Calculated properties

* Zr2CBi (P63/mmc): DFT-r2SCAN heat of formation -0.76 eV/atom